Computed values

As1 Ba1 F1 Mg1 (P4/nmm, no. 129), P-on-As substitution, substitution level 1/8 | DFT-PBEsol | theoretical largest eigenvalue gap in the neighborhood of the Fermi level 1.507 eV | theoretical energy separation between the highest filled and lowest empty states 1.507 eV
In3 N6 Sc2 Y1 (Pmm2, no. 25), neutral Y-on-In antisite defect (site 1 of 3), 24-atom supercell | hybrid DFT (HSE06) | theoretical largest eigenvalue gap in the neighborhood of the Fermi level 2.350 eV | theoretical energy separation between the highest filled and lowest empty states 2.350 eV
stibnite Sb2S3 (Pnma) | r2SCANh | theoretical largest eigenvalue gap in the neighborhood of the Fermi level 1.851 eV | theoretical energy separation between the highest filled and lowest empty states 1.851 eV [lab value: band gap = 1.7 eV (orthorhombic, 300 K)]
ordered Mg0.5Zn0.5S0.625Se0.375 (P3m1, no. 156) | mBEEF | theoretical largest eigenvalue gap in the neighborhood of the Fermi level 2.513 eV | theoretical energy separation between the highest filled and lowest empty states 2.513 eV
ordered PbCdS1.5Te0.5 (Pm, no. 6), Ga-on-Pb substitution (4-fold site), substitution level 1/8 | hybrid DFT (HSE06) | theoretical largest eigenvalue gap in the neighborhood of the Fermi level 1.297 eV | theoretical energy separation between the highest filled and lowest empty states 0.000 eV
Na1 P2 S6 Y1 (P-1, no. 2), neutral S vacancy (site 2 of 6), 40-atom supercell | hybrid DFT (HSE06) | theoretical largest eigenvalue gap in the neighborhood of the Fermi level 3.390 eV | theoretical energy separation between the highest filled and lowest empty states 3.390 eV
Pm2O3 (P-3m1), neutral O vacancy (4-fold site), 30-atom cell | DD-RSH-CAM (remark: 4f levels left out) | theoretical largest eigenvalue gap in the neighborhood of the Fermi level 3.795 eV | theoretical energy separation between the highest filled and lowest empty states 2.105 eV
La1 O8 P2 Ti1 (C2, no. 5), Cl-on-O substitution (site 4 of 4), substitution level 1/32 | hybrid DFT (HSE06) (remark: doubtful) | theoretical largest eigenvalue gap in the neighborhood of the Fermi level 2.143 eV
RhTe6Cl3 (R-3c), Br substituting for Cl, 1 in 12 | HSE06+D3(BJ) | theoretical largest eigenvalue gap in the neighborhood of the Fermi level 1.651 eV | theoretical energy separation between the highest filled and lowest empty states 1.651 eV
ordered In0.4Al0.6As0.6Sb0.4 (Imm2, no. 44), neutral Sb-on-Al antisite defect (site 3 of 3), 50-atom supercell | DD-RSH-CAM | theoretical largest eigenvalue gap in the neighborhood of the Fermi level 0.716 eV | theoretical energy separation between the highest filled and lowest empty states 0.716 eV
Ga3 O7 V1 (R3m, no. 160), Cd-on-Ga substitution, substitution level 1/9 | DFT (r2SCAN) | theoretical largest eigenvalue gap in the neighborhood of the Fermi level 3.343 eV | theoretical energy separation between the highest filled and lowest empty states 0.000 eV
Hf3 N2 O3 (Cm, no. 8), P-on-N substitution (site 1 of 4), substitution level 1/8 | DSH | theoretical largest eigenvalue gap in the neighborhood of the Fermi level 3.895 eV | theoretical energy separation between the highest filled and lowest empty states 3.895 eV
thortveitite-type In2Ge2O7 (C2/m), Pd substituting for Ge, 1 in 6 | hybrid DFT (HSE06) | theoretical largest eigenvalue gap in the neighborhood of the Fermi level 2.076 eV | theoretical energy separation between the highest filled and lowest empty states 2.076 eV [lab value: undoped In2Ge2O7 (C2/m): band gap = 4.43 eV]
Br2 Cl1 Cs4 H1 (P2/m, no. 10) | HSEsol | theoretical largest eigenvalue gap in the neighborhood of the Fermi level 4.213 eV | theoretical energy separation between the highest filled and lowest empty states 4.213 eV
ilmenite CdSnO3 (R-3, no. 148), Ge-on-O substitution, substitution level 1/24 | OFR2 | theoretical largest eigenvalue gap in the neighborhood of the Fermi level 1.262 eV | theoretical energy separation between the highest filled and lowest empty states 0.050 eV [lab value: undoped CdSnO3 (ilmenite, R-3): band gap = 3.07 eV]
Ca1 Se4 Y2 (P2/m, no. 10), neutral interstitial Ca, 28-atom supercell | DFT (r2SCAN) | theoretical largest eigenvalue gap in the neighborhood of the Fermi level 1.680 eV | theoretical energy separation between the highest filled and lowest empty states 0.000 eV
Cs1 Li1 Mg1 S2 (C2/m, no. 12) | hybrid DFT (HSE06) | theoretical largest eigenvalue gap in the neighborhood of the Fermi level 4.224 eV | theoretical energy separation between the highest filled and lowest empty states 4.224 eV
Ag2 Na1 P1 S4 (I-42m, no. 121), neutral Ag-on-Na antisite defect, 32-atom supercell | DD-RSH-CAM | theoretical largest eigenvalue gap in the neighborhood of the Fermi level 2.861 eV | theoretical energy separation between the highest filled and lowest empty states 2.861 eV
AgBC4N4 (P-43m), Ga substituting for B, 1 in 4 | hybrid DFT (HSE06) | theoretical largest eigenvalue gap in the neighborhood of the Fermi level 5.825 eV | theoretical energy separation between the highest filled and lowest empty states 5.825 eV
Cd5 S6 Zn1 (R3, no. 146), neutral S vacancy (site 1 of 4), 24-atom supercell | hybrid DFT (HSE06) | theoretical largest eigenvalue gap in the neighborhood of the Fermi level 2.462 eV | theoretical energy separation between the highest filled and lowest empty states 2.462 eV
2H-YCuO2 (P63/mmc, no. 194), Mn-on-Cu substitution, substitution level 1/8 | r2SCAN+rVV10 | theoretical largest eigenvalue gap in the neighborhood of the Fermi level 0.944 eV | theoretical energy separation between the highest filled and lowest empty states 0.692 eV [lab value: undoped YCuO2 (phase not stated): optical gap = 3.5 eV]
rhombohedral beta-CuCNS | DFT (r2SCAN) | theoretical largest eigenvalue gap in the neighborhood of the Fermi level 2.392 eV | theoretical energy separation between the highest filled and lowest empty states 2.392 eV [lab value: optical gap = 3.6 eV (β, p-type, absorption edge at 345 nm, diffuse reflectance)]
Ba1 C2 (C2/c, no. 15) | hybrid DFT (HSE06) | theoretical largest eigenvalue gap in the neighborhood of the Fermi level 3.252 eV | theoretical energy separation between the highest filled and lowest empty states 3.252 eV
Cd1 Mg1 S6 Zn4 (R3, no. 146), Ga-on-Cd substitution, substitution level 1/4 | DFT (r2SCAN) (remark: doubtful: the moment doesn't fit the electron count, so bands are partly filled on this k-mesh) | theoretical largest eigenvalue gap in the neighborhood of the Fermi level 2.379 eV | theoretical energy separation between the highest filled and lowest empty states 0.000 eV